{"compound": "Zn2HgMgTe4", "space_group": "I-4, No. 82", "method": "LDA", "volume [Å³/atom]": 30}